First-principles data

NaBaAgSnTe<sub>2</sub>S<sub>2</sub> [C2, no. 5] by PBEsol => mean electron mass 0.54 electron masses
FrRuF<sub>6</sub> [R-3, no. 148] by SCAN+rVV10 (remark: doubtful) => mean electron mass 4.61 electron masses
KRb3SeSO6 [P3m1] by r2SCAN => mean electron mass 2.33 electron masses
SrGeSSe [P4/mmm, no. 123] by r2SCAN => mean electron mass 0.18 electron masses
K<sub>2</sub>CdGeSe<sub>4</sub> [I-4, no. 82] by HSE06 => mean electron mass 0.29 electron masses
Tl<sub>2</sub>PbCl<sub>6</sub> [P-3m1, no. 164] by HISS+SOC => mean electron mass 0.74 electron masses
MgSnAsP [I2<sub>1</sub>2<sub>1</sub>2<sub>1</sub>, no. 24] by r²SCAN+D3(BJ) => mean electron mass 0.13 electron masses
MgBe2Se3 [Cc] by TASK => mean electron mass 0.36 electron masses
Tl2AgRhH6 [P-3m1] by HSE06 => mean electron mass 0.46 electron masses
ordered GaP<sub>0.25</sub>As<sub>0.25</sub>Sb<sub>0.5</sub> [Pmm2, no. 25] by rSCAN => mean electron mass 0.04 electron masses
Pb<sub>4</sub>CdSe<sub>2</sub>Te<sub>3</sub> [R3m, no. 160] by r²SCAN+rVV10 => mean electron mass 0.19 electron masses
Pb<sub>4</sub>SnS<sub>4</sub>Se [R-3m, no. 166] by HISS (remark: doubtful) => mean electron mass 0.16 electron masses
K3NaSiCN4 [Cm] by PBEsol => mean electron mass 0.65 electron masses
RbIrS<sub>2</sub> [R3m, no. 160] by r2SCAN => mean electron mass 0.44 electron masses
SiSTe [P2<sub>1</sub>/c, no. 14] by r²SCAN+D3(BJ) => mean electron mass 0.58 electron masses
ordered Sn<sub>0.2</sub>Si<sub>0.8</sub>C [Imm2, no. 44] by GFN1-xTB (tight binding) (remark: doubtful) => mean electron mass 0.43 electron masses
AgAuBr4 [C2/c] by HSE06+D3(BJ) => mean electron mass 0.70 electron masses
Ca3Al2Se6 [R3] by optPBE-vdW => mean electron mass 0.28 electron masses
Li2ZnSnS2Se2 [C2] by LDA => mean electron mass 0.19 electron masses
MgAg2SiS4 [I-4] by AK13 => mean electron mass 0.40 electron masses
ordered Cd<sub>0.25</sub>Zn<sub>0.75</sub>Se<sub>0.25</sub>Te<sub>0.75</sub> [R3m, no. 160] by HISS => mean electron mass 0.13 electron masses
Ba<sub>2</sub>SrTl<sub>3</sub>S<sub>3</sub>Cl<sub>3</sub> [Cm, no. 8] by optPBE-vdW => mean electron mass 0.37 electron masses
Y<sub>4</sub>AsN<sub>3</sub> [Pm-3m, no. 221] by HSE06 (remark: doubtful: the gap is so narrow that the bands may be inverted) => mean electron mass 0.10 electron masses
chalcopyrite ZnGeSb2 [I-42d] by LAK => mean electron mass 0.02 electron masses
Na2BiInTe4 [P2/m] by HSE12s => mean electron mass 0.29 electron masses
NaAu<sub>2</sub>Cl<sub>3</sub> [I4/mmm, no. 139] by HSE06 (remark: doubtful: it relaxed to a cell whose proportions differ from the given one's by over 8%) => mean electron mass 0.45 electron masses
half-Heusler LiCaP by r2SCAN => mean electron mass 0.63 electron masses
AuAsSe<sub>4</sub> [P-1, no. 2] by HSE06+D3(BJ) (remark: doubtful) => mean electron mass 0.42 electron masses
HfZr<sub>2</sub>SSe<sub>5</sub> [P3m1, no. 156] by r²SCAN+D3(BJ) => mean electron mass 0.52 electron masses
FrLuTe<sub>2</sub> [P6<sub>3</sub>/mmc, no. 194] by PBEsol => mean electron mass 0.40 electron masses
Sr<sub>6</sub>Cu<sub>2</sub>AuBi<sub>3</sub> [Immm, no. 71] by r2SCAN (remark: doubtful) => mean electron mass 0.15 electron masses
Sr2AuO2Br [R-3m] by r2SCAN => mean electron mass 0.62 electron masses